Computed values

r²SCAN run on CdZr4N3 in P6_3/mmc, No. 194 finished: mean atomic volume = 14.7 A^3/atom
r²SCAN+rVV10 run on Hf6Zn6N in Fd-3m, No. 227 finished: density = 11.78 g/cm3, energy relative to competing phases = -8 meV/atom, cohesive energy (E_coh) = 4.81 eV atom⁻¹, D(EF) = 0.80 per eV per atom
r²SCAN+rVV10 run on CaSc2Te4 in C2/m finished: modulus of rigidity = 23 GPa, elastic modulus (E) = 57 GPa
r²SCAN run on Sc3GeSe2 in C2/m, No. 12 finished: net magnetization = 0.00 Bohr magnetons per atom